First-principles data

## Cs4Mg2SnSi (space group Amm2)
LDA results
cell volume per atom: 41.1 Å3/atom

## SnCdPb₂Te₄ (space group R3m, no. 160), [0001] axis strained uniaxially by -1%
PBEsol results
cell volume per atom: 31.0 Å3/atom

## Ir₆NbTi (space group P4/mmm, no. 123)
r2SCAN+SOC results
formation energy from the elements: -0.73 eV per atom

## ordered Sr₃Si₀.₅Ge₀.₅O (space group Imm2, no. 44)
revPBE0 results
calculated lowest direct bandgap: 1.294 eV

## Al₅RhCa (space group P4/mmm, no. 123)
HSE06 results
N(E) within ~0.2 eV of EF: 0.251 states/eV per atom
G_VRH: 66.57 GPa
Hill-averaged Young's modulus: 158.8 GPa
second-order elastic constant C11: 186.6 GPa
second-order elastic constant C12: 30.49 GPa
second-order elastic constant C13: 46.04 GPa

## WZ InP, -2.4% (112̄0) biaxial strain, out-of-plane dimension fixed
CHGNet 0.3.0 (machine-learned potential) results
E_strain: 7.996 meV/atom
mean in-plane stress σ∥ (positive = tensile): -2.228 GPa

## Al₂Hf₃B₄ (space group R32, no. 155)
PBEsol results
lowest zone-centre optic mode frequency (negative when imaginary): 114.2 cm-1

## CuRh (space group P4/nmm, no. 129)
PET-OMAD-S (machine-learned potential) results
G_VRH: 105.1 GPa
Hill-averaged Young's modulus: 270.5 GPa
second-order elastic constant C11: 376.7 GPa
second-order elastic constant C12: 116.3 GPa
second-order elastic constant C13: 167.0 GPa
second-order elastic constant C33: 263.9 GPa

## wurtzite BeTe (space group P63mc), at 2 GPa
r2SCAN results
volume change: -3.114 %

## WTa₂N₃ (space group Cm, no. 8)
r2SCAN+SOC results
cell volume per atom: 10.6 Å3/atom

## PrIrSi (space group P4/nmm)
PBEsol results
second-order elastic constant C12: 91.05 GPa
second-order elastic constant C13: 44.60 GPa
second-order elastic constant C33: 134.2 GPa
second-order elastic constant C44: 28.35 GPa
polycrystalline Poisson's ratio ν (Hill average): 0.269
polycrystalline longitudinal sound velocity: 4.037 km s⁻¹

## Tl2PbI4 (space group C2/m)
HSE06 results
formation energy from the elements: -0.80 eV per atom

## ZnHgCdSe₃ (space group Pmm2, no. 25)
r2SCAN results
theoretical density: 6.344 g cm⁻³
mean NN distance: 2.525 angstrom
a: 4.215 angstrom
lattice constant b: 12.70 angstrom
c lattice constant: 6.015 angstrom
average Se-site bond length (4 nearest neighbors): 2.596 angstrom

## YAuO2 (space group R-3m)
PBEsol results
calculated lowest direct bandgap: 2.526 eV

## RbLi₂PSeS₃ (space group Cm, no. 8)
PBEsol results
low-frequency dielectric constant: 7.7

## CsCdClBr2 (space group P21/m)
r2SCAN+D3(BJ)-ATM results
lowest zone-centre optic mode frequency (negative when imaginary): 36.15 cm-1
mean high-frequency relative permittivity: 3.096
n∞ (orientational average): 1.760

## Ti₄CuRh₃ (space group P4/mmm, no. 123)
PBEsol results
cell volume per atom: 14.3 Å3/atom

## GaSBr (space group Pmn21)
BEEF-vdW results
electron effective mass: 0.40 mₑ

## Sr₂GeTe₂F₂ (space group P4̄m2, no. 115)
PBEsol+SOC results
remark: doubtful: the cell is unstable against strain in DFT
second-order elastic constant C11: 74.95 GPa
second-order elastic constant C12: 26.09 GPa
second-order elastic constant C13: 35.96 GPa
second-order elastic constant C33: 66.53 GPa
second-order elastic constant C44: -27.05 GPa

## ordered Mg₀.₇₅Cd₀.₂₅S₀.₂₅Te₀.₇₅ (space group R3m, no. 160)
HSE06 results
electron effective mass: 0.20 mₑ

## MgAg2SiS4 (space group I-42m)
PBEsol results
cell volume per atom: 21.1 Å3/atom

## MoTa₂ (space group P3̄m1, no. 164)
r2SCAN results
ρλ along the c-axis: 7.216 10⁻¹⁶ Ω m²

## ZrCu₂P₂ (space group P3̄m1, no. 164), [0001] axis strained uniaxially by +1.5%
PBEsol results
lowest zone-centre optic mode frequency (negative when imaginary): 111.0 cm-1

## HfSnK₂Te₂Se₂ (space group P2/m, no. 10)
r2SCAN results
remark: doubtful: the gap is so narrow that the bands may be inverted
hole eff. mass (directional harmonic avg.): 0.260 mₑ

## AgLaOSe (space group P4/nmm, no. 129)
PBEsol+D3 results
remark: without LO-TO splitting
highest Γ-point phonon frequency: 448 cm-1

## HgPbK₂Cl₆ (space group R3, no. 146)
HSE06 results
hole eff. mass (directional harmonic avg.): 0.736 mₑ

## ordered In₀.₇₅Al₀.₂₅P₀.₂₅As₀.₇₅ (space group Pmm2, no. 25), at 4 GPa
B3LYP results
lowest zone-centre optic mode frequency (negative when imaginary): 49.45 cm-1

## SrCaS6 (space group P-4)
LDA results
mixing energy relative to SrS₃ and CaS₃ in the P4̄21m structure: 1.772 meV/atom

## WHf₅ (space group P4/mmm, no. 123)
HSE06 results
remark: without LO-TO splitting
highest Γ-point phonon frequency: 146 cm-1

## K2In2As2O (space group C2/m)
PBEsol results
remark: doubtful
mean high-frequency relative permittivity: 7.962
n∞ (orientational average): 2.822

## Ga₃CoY₂ (space group Cm, no. 8)
N12 results
formation energy from the elements: -0.67 eV per atom

## Sc₂Te₂Se (space group Cc, no. 9), [010], [001] shear strain component = +4.5%
r2SCAN results
remark: without LO-TO splitting
highest Γ-point phonon frequency: 276 cm-1